DFT results

Crystal & Symmetry & Case & Method & Remark & Result \\
\hline
Ti$_2$Ni$_2$SnSb & I$\bar{4}$2d & temp. 600 K & r²SCAN & metallic, and in good metals electrons carry most of the heat; the lattice part leaves out scattering by electrons, so may be too high & grain-interior phonon thermal conductivity parallel to a at 100 nm grain size 4.3 W/m·K; lattice thermal conductivity along the b axis within a single 100 nm grain 4.3 W/m·K; κ$_L$ along c in a single 100 nm grain 4.2 W/m·K \\
kesterite copper zinc germanium selenide & - & - & r²SCAN + spin-orbit coupling & The undoped crystal's own electrons and holes change the coefficient by 10 μV/K or more up to 10¹⁹ per cm³ at 600 K and up to 10²⁰ at 900 K, and the second set's often at heavier doping and lower temperature too. Those values, of which some even have their sign reversed, hang on the gap, and on giving electrons and holes the same relaxation time. r2SCAN usually makes a gap too narrow. HSE06 gives these bands a gap of 0.99 eV & thermoelectric power of the undoped crystal at 300 K with density-of-states scattering -447 μV/K; thermoelectric power of the undoped crystal at 600 K with density-of-states scattering -211 μV/K; thermoelectric power of the undoped crystal at 900 K with density-of-states scattering -140 μV/K \\
KAuS & Cmcm & electrons & HSE06 + spin-orbit coupling & - & maximum power factor per unit relaxation time (PF/τ) for Seebeck magnitudes ≥ 100 μV/K at 600 K 11 ×10¹⁰ W/(m K² s); maximum power factor per unit relaxation time (PF/τ) for Seebeck magnitudes ≥ 100 μV/K at 900 K 24 ×10¹⁰ W/(m K² s) \\
SrSi$_2$O$_5$ & Cmce & O 1s core level & HSE & - & VBM-referenced binding energy (BE) 528.00 eV \\
Fe$_3$Pt$_2$ & P4/mmm & - & GGA-PBEsol & - & Drude plasma energy ħω_p in the majority-spin channel 5.0 eV; majority-spin density of states at the Fermi level 0.21 per eV per atom; λ$_{ep}$ for majority-spin carriers 0.15; spin-resolved λ$_{tr}$ for the majority channel 0.13; plasma frequency of the minority-spin carriers 3.0 eV; minority-spin density of states at the Fermi level 0.44 per eV per atom \\
CuIn$_3$Sb$_2$Te$_2$ & P$\bar{4}$m2 & - & r²SCAN+rVV10 & - & per-axis rms displacement of Cu atoms from equilibrium at 298 K 0.138 Å; per-axis rms displacement of In atoms from equilibrium at 298 K 0.126 Å; per-axis rms displacement of Sb atoms from equilibrium at 298 K 0.118 Å; per-axis rms displacement of Te atoms from equilibrium at 298 K 0.110 Å \\
8H-barium manganite & P6$_3$/mmc & temp. 600 K & r²SCAN+U & - & 50% thermal conductivity accumulation frequency at 100 nm grain size 84 cm-1; 90% thermal conductivity accumulation frequency at 100 nm grain size 375 cm-1 \\
Nb$_3$Au$_2$ & I4/mmm & - & r²SCAN & - & average vibrational frequency of the niobium atoms 172 cm-1; average vibrational frequency of the gold atoms 98 cm-1 \\
Li$_3$AuO$_3$ & P4$_2$/mnm & - & r²SCAN & - & average second-order on-site IFC of Li atoms 82 N/m; average second-order on-site IFC of Au atoms 458 N/m; average second-order on-site IFC of O atoms 200 N/m \\
Mg$_3$Ni$_3$PdO$_8$ & R$\bar{3}$m & - & r²SCAN+U & without LO-TO splitting & highest-frequency Γ mode without LO–TO splitting 589 cm-1 \\
Ca$_3$As$_2$P & P$\bar{6}$2m & electrons & HSE06 + spin-orbit coupling & - & S (600 K, doping 1e+18 cm⁻³) -398 μV/K; S (600 K, doping 1e+19 cm⁻³) -355 μV/K; S (600 K, doping 1e+20 cm⁻³) -180 μV/K; S (600 K, doping 1e+21 cm⁻³) -49 μV/K \\
ThPd2Ge2 & I4/mmm & - & r²SCAN & - & superconducting Tc (mu* = 0.10) 1.2 K; superconducting Tc (mu* = 0.16) 0.36 K \\
Ti2V2O7 & P1 & - & r²SCAN+U and HSE06 & - & max. thickness-shear k² 2.6 %; max. e31,f (clamped film) 0.74 C/m²; highest piezoelectric harvester figure of merit 4.5 GPa \\
3R-copper indium oxide & - & Cu 2p3/2 core level & HSE & - & VBM-referenced binding energy (BE) 929.37 eV \\
Ag3CuS2 & I41/a & holes & r²SCAN + spin-orbit coupling & The undoped crystal's own electrons and holes change the coefficient by 10 μV/K or more up to 10¹⁸ per cm³ at 900 K, and the second set's often at heavier doping and lower temperature too. Those values hang on the gap, and on giving electrons and holes the same relaxation time. r2SCAN usually makes a gap too narrow. HSE06 gives these bands a gap of 1.94 eV & S (300 K, doping 1e+18 cm⁻³) 706 μV/K; S (300 K, doping 1e+19 cm⁻³) 507 μV/K; S (300 K, doping 1e+20 cm⁻³) 309 μV/K; S (300 K, doping 1e+21 cm⁻³) 112 μV/K \\
Fe$_{13}$Ge$_3$ & Pm$\bar{3}$m & - & r²SCAN & without LO-TO splitting & highest-frequency Γ mode without LO–TO splitting 302 cm-1 \\